Computed values

RPBE//rev-vdW-DF2 run on H-elimination step cyclo[CH(O)CHCH2CH2CHCH]* → cyclo[CH(O)CHCHCH2CHCH]* + H* on an Rh(100) slab (remark: not checked against measurements) finished: reaction energy (each species adsorbed separately) = -0.37 eV
r²SCAN+rVV10 run on β-Ga2O3(010) slab with a fluorinated surface holding 11.6 F per nm², reaction Ga(NH2)2* + F* → Ga vacancy + GaF(NH2)2(g) at a top Ga atom (originally bonded to 3 F and 2 O), simulation cell with a 1.37 nm² cross-section parallel to the surface (remark: not checked against measurements; the surface is metastable, as it has a lower form) finished: desorption energy of the etch product = 6.22 eV
binary-encounter-Bethe (BEB) theory on G0W0 levels//ωB97X-D3(BJ) run on gaseous B(NCO)3, name: tris(isocyanato)borane (remark: not checked against measurements) finished: total electron-impact ionization cross section at 100 eV = 14.7 Å², total electron-impact ionization cross section at 200 eV = 12.6 Å², total electron-impact ionization cross section at 500 eV = 7.83 Å², total electron-impact ionization cross section at 1000 eV = 4.86 Å²
HSE06 run on 4H-SiC [P63mc], Sc on Si's site next to interstitial O, 4H polytype, charge 0, spin 1/2, on the quasi-cubic site of Si, about Cs symmetry, nucleus: Si with 1 O at 1.66 Å and 3 C at 1.84 to 1.86 Å, 2.66 Å from the atom with the most spin finished: net spin on the atom (in its Voronoi cell) = 0.013 electrons, net s spin on the atom (in its PAW sphere) = 0.004 electrons, net p spin on the atom (in its PAW sphere) = 0.011 electrons, net d spin on the atom (in its PAW sphere) = 0.003 electrons
r2SCAN run on Si [Fd-3m], interstitial Mg at the perfect screw dislocation, Burgers vector 1/2⟨110⟩, line along ⟨110⟩, core structure: glide set, reconstructed with a double period, one defect per 15.4 Å of line (remark: this method missed its lab check; the clean core has a lower form, which was corrected for; an electronic state is unsure) finished: binding energy to the dislocation (positive if they attract, Fermi level at mid-gap, charge +1 at the core and +2 in the bulk) = 1.25 eV, binding energy to the dislocation (positive if they attract, charge +2) = 1.06 eV, binding energy to the dislocation (positive if they attract, charge +1) = 1.44 eV
r²SCAN+rVV10 run on Ge,Ce co-doped antipolar orthorhombic Pbca ZrO2 with 6.25% Ge and 6.25% Ce on the cation sites, stress-free, Zr28Ge2Ce2O64 SQS supercell, one configuration finished: effective coordination number of Ge = 5.8, mean bond length of Ge = 1.952 Å, effective coordination number of Zr = 6.8, mean bond length of Zr = 2.148 Å, effective coordination number of Ce = 6.6, mean bond length of Ce = 2.264 Å
DD-RSH-CAM run on stibnite Sb2S3 [Pnma], Pt substitutional on Sb (Pt_Sb), 4c Wyckoff site, 5 S neighbors, mean distance 2.70 Å (remark: this charge state isn't settled) finished: distance from the Pt atom to its nearest neighbour, S (charge +2) = 2.34 Å, displacement of the Pt atom from the lattice site (charge +2) = 0.42 Å, distance from the Pt atom to its nearest neighbour, S (charge +1) = 2.32 Å, displacement of the Pt atom from the lattice site (charge +1) = 0.40 Å, distance from the Pt atom to its nearest neighbour, S (charge 0) = 2.37 Å, displacement of the Pt atom from the lattice site (charge 0) = 0.36 Å
ωB97M-V/SMD//B3LYP-D4 with no outer waters run on [MoO(HPO4)(H2O)4](aq), distorted octahedral, singlet, ligand bound by 1 phosphoryl O, protonated at phosphoryl O; ligand, in any protonation state: phosphate finished: intrinsic atomic orbital charge on Mo = 1.45 e, intrinsic atomic orbital charge on the HPO4 ligand = -1.46 e, mean intrinsic atomic orbital charge per water ligand = 0.15 e, intrinsic atomic orbital charge on the oxo ligand = -0.58 e, intrinsic atomic orbital charge on the most positive H = 0.444 e
HSE06 run on HfO2 (hafnium oxide) [Pca21], complex formed by a Sr substitutional on Hf and a Ta substitutional on Hf (Sr_Hf–Ta_Hf), ground-state structure at each charge state q (remark: not checked against measurements) finished: relaxation volume (charge -2, Fermi level at the valence band top) = 13.4 Å³, relaxation volume (charge -2, Fermi level at the conduction band bottom) = 10.6 Å³
r²SCAN on r²SCAN+rVV10 geometries run on amorphous SiO2 slab with 2.1 –OSiMe3/nm² and 2.1 OH/nm² on its surface, C atom (in C6H10; bonded to 2 H and 2 C; one of 2 alike) of reacted 3-hexyne (turned into C7H13 (with CH3 from the slab, on Si)), surface concentration Γ = 0.69 nm⁻² (remark: one small patch, and a learned potential made the glass; the surface is metastable, as it has a lower form; other products may be lower) finished: Bader charge of C (ground state) = 0.11 e, Bader charge of C (with the core hole, counting its charge) = -1.07 e, adsorbate's gain of Bader electrons with the core hole (which overstates the charge transfer) = 0.23
HSE06 run on bixbyite In2O3 [Ia-3], N on O's site next to interstitial H, net spin 0 μB at charge +2 and 1 μB at charge +1, in a metastable form at charge +2 (remark: one charge is never the lowest (negative U); a lower electronic state was found; such values missed their lab check) finished: relaxation energy (charge +2, from the geometry of charge +1) = 2.06 eV
PBEsol run on Y,V co-doped antipolar orthorhombic Pbca HfO2 with 3.12% Y and 3.12% V on the cation sites, stress-free, Hf30YVO64 SQS supercell, one configuration (remark: not checked against measurements) finished: shortest edge of the pseudocubic cell = 4.989 Å, middle edge of the pseudocubic cell = 5.048 Å, longest edge of the pseudocubic cell = 5.216 Å
binary-encounter-Bethe (BEB) theory on G0W0 levels//ωB97X-D3(BJ) run on gaseous BHEt2, name: diethylborane (remark: not checked against measurements) finished: total electron-impact ionization cross section at 12 eV = 0.203 Å², total electron-impact ionization cross section at 15 eV = 1.58 Å², total electron-impact ionization cross section at 20 eV = 5.07 Å², total electron-impact ionization cross section at 30 eV = 10.1 Å², total electron-impact ionization cross section at 50 eV = 14.0 Å², total electron-impact ionization cross section at 70 eV = 14.7 Å²
rev-vdW-DF2 run on reaction Zr(MeCp)* → Zr(cyclo[C(CH2)CHCHCHCH])* + H* on Al-terminated D023-ZrAl3(110) (remark: the barrier may be too low, as DFT didn't follow the whole path) finished: C-H distance in the transition state (breaking bond) = 1.66 Å, magnitude of the transition state's imaginary frequency (rigid slab) = 979 cm-1, net Bader charge on the adsorbate in the transition state = 0.25 e, zero-point correction to the forward barrier = -0.15 eV
r²SCAN on HSE06 geometries run on ordered Hf0.5Zr0.5O2 [Pc], complex formed by a F substitutional on O and a Ti substitutional on Hf (F_O–Ti_Hf), polar orthorhombic phase, Hf and Zr in alternate (001) planes, charge -1, spin 1, on the O site with 2 Hf and 1 Zr at a mean 2.11 Å, about C1 symmetry, nucleus: O with 1 Hf at 2.10 Å, 2 Zr at 2.13 to 2.18 Å and 1 Ti at 2.20 Å, 2.2 Å from the atom with the most spin (remark: in a test radical the isotropic part was over 25% off the all-electron value) finished: isotropic ¹⁷O hyperfine coupling a = -0.47 MHz, axial ¹⁷O hyperfine coupling b (A∥ = a + 2b) = -1.16 MHz
LAK on r²SCAN geometries run on amorphous In-Zn-O with In:Zn = 1:5, Zn atom (bonded to 4 O; 3.24 Å from the defect) at an O vacancy holding one H (charge +1; as H on metal; the missing O was bonded to 2 In and 2 Zn; nearest metals Zn at 2.0 Å, Zn at 2.0 Å, In at 2.2 Å, In at 2.9 Å and Zn at 3.2 Å) (remark: such values missed their lab check; a learned potential made the glass) finished: quadrupole coupling C_Q of ⁶⁷Zn = 19.0 MHz
optB88-vdW on rev-vdW-DF2 geometries run on clean Cu(110), ordered monolayer of the thiol C12H26S (R-SH → RS* + ½ H2, R = dodecyl), Γ = 5.58 molecules nm⁻², 1/cell (remark: not checked against measurements; without the metal adatoms that real thiolates bind; a thicker slab binds a little more weakly) finished: reaction energy per molecule (from the uncoated surface and the gas, negative if favourable) = -2.82 eV
PBEsol run on Ga/V co-substituted anatase TiO2 with 1 Ga and 1 V on the Ti sublattice per 16 f.u., most stable arrangement identified, P1 cell fully relaxed at 0 GPa, ideal anatase axis convention with a ≤ b (remark: not checked against measurements) finished: lattice constant a = 3.757 Å, lattice constant b = 3.771 Å, lattice constant c = 9.558 Å, volume per formula unit = 33.86 Å³, largest deviation of a cell angle from 90° = 0.3 degrees
r²SCAN ΔSCF run on 2H-WSe2, complex formed by a Cl substitutional on Se and a Mo substitutional on W (Cl_Se–Mo_W), 2H polytype, at the measured lattice, charge +1, atom: Se with 2 W at 2.52 Å, 1 Mo at 2.53 Å and 1 Cl at 3.24 Å, 2.5 Å from the defect (remark: such values missed their lab check, which had only other elements) finished: core-level Se 3d binding-energy shift (relative to the perfect crystal) = 0.40 eV, initial-state part of the Se 3d shift (relative to the perfect crystal) = 0.44 eV, final-state (screening) part of the Se 3d shift (relative to the perfect crystal) = -0.04 eV
r2SCAN run on Ta4N3 (tantalum nitride) [I4/mmm], one C atom captured by the N monovacancy, lowest in energy of the symmetry-distinct N sites, C–Ta coordination number 6 (remark: rough, from a coarse k-mesh) finished: relaxation volume = 1.2 Å³
HSE06-D3(BJ)//r²SCAN+rVV10 run on hydroxylated (111) surface of bixbyite-type Y2O3, bearing 3.1 bridging OH groups per square nanometre, reaction O-H* + SiH3(NiPr2) → O-SiH3* + HNiPr2 (first ligand exchange), cell cross-section 1.94 nm² parallel to the surface (remark: not checked against measurements) finished: adsorption energy before reaction (negative if bound) = -1.60 eV, reaction energy (from the separated reactants to the separated products) = -0.31 eV, reaction energy (from the separated reactants to the separated products, at the best site found) = -1.11 eV, reaction energy (from the separated reactants to the adsorbed products, before desorption) = -1.25 eV, desorption energy of the gaseous product = 0.94 eV
PBEsol run on polar orthorhombic (Pca21) Hf0.25Zr0.75O2 with Si on 3.12% of the cation sites, stress-free, one quasi-random Zr24Hf7SiO64 cell, single domain, axis 1 the long one and 3 along the polarization as counted from fluorite (remark: not checked against measurements) finished: piezoelectric constant d33 = -2.4 pm/V, piezoelectric constant d31 = -3.9 pm/V, piezoelectric constant d32 = -2.5 pm/V, piezoelectric constant d15 = -5.1 pm/V, piezoelectric constant d24 = 13.2 pm/V, piezoelectric constant d33,f of a clamped film (along c) = -4.37 pm/V
HISS run on unsaturated bond on a Ge atom bonded to three other Ge atoms, close to the interface of HfO2 on Ge(001), 0.7 Å into the Ge from interface 2, the lower (001) face of Ge against HfO2, total charge 0, reaction: Ge-H → bare Ge + H on a nearby anion (remark: one path at one site in one model; not checked against measurements) finished: forward barrier = 0.97 eV, reverse barrier = 1.71 eV, reaction energy (final less initial state) = -0.73 eV
r²SCAN+rVV10 run on clean TiO2-terminated tetragonal SrTiO3(001) surface after substitution of 2.5 O nm⁻² by 2 Br each, simulation cell with a 1.21 nm² cross-section parallel to the surface (remark: a rebuilt layer, which a real surface needn't reach) finished: highest occupied level of the slab's upper half (relative to vacuum) = -7.50 eV, lowest unoccupied level of the slab's upper half (relative to vacuum) = -5.46 eV
LC-ωPBE run on O_3≡Si• defect near the interface of SiO2 on the polar faces of 4H-SiC, 4.6 Å into the amorphous SiO2 from interface 1, the Si face, (0001), of 4H-SiC against SiO2, total charge 0, reaction: Si• + H2S → Si-SH + H (remark: one path at one site in one model; an end point may not be fully relaxed; the path dips below its start; not checked against measurements) finished: energy of the initial state relative to the neutral dangling bond alone and H2S in the gas = 0.31 eV
ωB97M-V//ωB97X-D3(BJ) run on the gas-phase protolysis Sn(N(CH3)2)4 + N2H4 → Sn(N(CH3)2)3(NH2NH) + HN(CH3)2 (remark: this method missed its lab check on activation energies) finished: activation enthalpy at 298 K (from separated reactants, singlet path) = 31.0 kJ/mol
harmonic transition-state theory on r²SCAN+rVV10//rev-vdW-DF2 run on reaction Sc(Me-amd)Cp2* → Sc(CH3NC(CH3)NCH2)Cp2* + H* on Al/Sc-terminated Al3Sc(111) precovered with 2.5 CH3CH(CH2)CH3 per nm², 2.03 nm² cell, Me-amd: N,N'-dimethylacetamidinate (remark: the same calculation in rev-vdW-DF2 missed its lab check on clean surfaces' barriers; any barrier to entering the layer is left out; may be too fast, as any rise to the separated fragments isn't counted) finished: log10 of the reaction probability per collision from the gas (300 °C, if the layer doesn't block it) = -6.4
r²SCAN ΔSCF on r²SCAN+rVV10 geometries run on (10-10)-oriented AlN whose outermost Al atoms each carry one OH and whose outermost N atoms each carry one H, C atom (bonded to 3 H and In; one of 3 alike) of intact adsorbed InMe3, surface concentration Γ = 1.08 nm⁻² (remark: its lab check passed, but had no case like this; the surface is metastable, as it has a lower form) finished: core-level C 1s binding energy (from the vacuum level of the adsorbate-free surface, calibrated to one measured line) = 287.89 eV
r2SCAN run on IrSi (iridium silicide) [Pnma], Au diffusion via vacancies, substitutional on the Si site, paired with a Si vacancy, b < a < c setting finished: Bader charge of Au (at the transition state) = -0.48 e, magnetic moment of Au (at the transition state) = 0 μB, relaxation volume (at the transition state) = 5.7 Å³, shortest Au-Si distance (at the transition state) = 2.33 Å, shortest Au-Ir distance (at the transition state) = 2.60 Å
LAK on r²SCAN geometries run on amorphous In-Ga-O with In:Ga = 3:1, O atom (bonded to 4 In; 2.79 Å from the defect) at interstitial H (charge -1; as a hydroxyl; nearest metals Ga at 2.4 Å, In at 2.6 Å, In at 2.7 Å, In at 2.8 Å and In at 2.9 Å) (remark: such values missed their lab check; a learned potential made the glass; metals trap two of the electrons, and in HSE06 such forms are almost never as stable as charge +1; includes a lasting rearrangement of the glass) finished: quadrupole coupling C_Q of ¹⁷O = -2.11 MHz
binary-encounter-Bethe (BEB) theory on G0W0 levels//ωB97X-D3(BJ) run on gaseous Bi(OMe)3, name: trimethoxobismuth (remark: not checked against measurements) finished: total electron-impact ionization cross section at 70 eV = 19.2 Å², total electron-impact ionization cross section at 100 eV = 18.9 Å², total electron-impact ionization cross section at 200 eV = 15.3 Å², total electron-impact ionization cross section at 500 eV = 9.10 Å², total electron-impact ionization cross section at 1000 eV = 5.54 Å²
HSE06 run on HfSiO4 [I41/amd], He_i diffusion, path: the lowest for long-range travel along one line, charge 0 (remark: not checked against measurements) finished: migration barrier = 0.05 eV, migration volume (positive if pressure raises the barrier) = 0.3 Å³, slope of the migration barrier with tensile biaxial strain in the (001) plane = -10 meV/%, slope of the migration barrier with tensile strain under uniaxial stress along [100] = -5 meV/%